First-principles data

Formula  Space group  System  Theory  Remark  Result
Ag-Au-Al compound AgAu4Al  P-6m2  -  BLYP  -  average DOS within approximately ±0.2 eV of the Fermi level 0.313 states/eV per atom
NiTiGeSi  Pmn21  -  r2SCAN  -  average DOS within approximately ±0.2 eV of the Fermi level 0.285 states/eV per atom
strontium ruthenium niobium oxide Sr2RuNbO6  P4/mmm  at 4.5 GPa  LDA  doubtful  average DOS within approximately ±0.2 eV of the Fermi level 0.296 states/eV per atom; spin polarization near the Fermi level -0.52 %; largest single-site spin moment (m_max) 0.539 Bohr magnetons
WRu2Co  P4/mmm  on the lattice of TaRu2Co  WC  -  average DOS within approximately ±0.2 eV of the Fermi level 0.848 states/eV per atom; mean carrier speed at the Fermi energy 4.042 10⁵ m/s; largest single-site spin moment (m_max) 0.000 Bohr magnetons
W2TaCN2  Amm2  on the lattice of VW2CN2  LDA  -  average DOS within approximately ±0.2 eV of the Fermi level 0.296 states/eV per atom
indium germanide In3Ge2  R-3m  -  rVV10  -  average DOS within approximately ±0.2 eV of the Fermi level 0.489 states/eV per atom
MoRh  R-3m  +2% biaxial strain in the (0001) plane, other dimensions held  PBEsol  -  average DOS within approximately ±0.2 eV of the Fermi level 0.928 states/eV per atom; mean carrier speed at the Fermi energy 5.827 10⁵ m/s; E_strained − E_unstrained 23.19 meV per atom; average in-plane normal stress (+ tensile, − compressive) 12.42 GPa
AgSbBr4  R-3m  -  PBE+D3(BJ)  doubtful  average DOS within approximately ±0.2 eV of the Fermi level 0.502 states/eV per atom
NbSTe  P63mc  -  optB88-vdW  -  average DOS within approximately ±0.2 eV of the Fermi level 1.119 states/eV per atom
zirconium hafnium nitride ZrHfN2  P4/mmm  -  r2SCAN  -  average DOS within approximately ±0.2 eV of the Fermi level 0.305 states/eV per atom; mean carrier speed at the Fermi energy 10.24 10⁵ m/s
Ni-Cu compound NiCu5  C2/m  -2.25% biaxial strain in the (001) plane, other dimensions held  PBE  -  average DOS within approximately ±0.2 eV of the Fermi level 0.397 states/eV per atom
lead carbide PbC  P-6m2  -  LDA  -  average DOS within approximately ±0.2 eV of the Fermi level 0.544 states/eV per atom; mean carrier speed at the Fermi energy 7.633 10⁵ m/s; relative energy E_rel (reference: R-3m structure) 993.7 meV per atom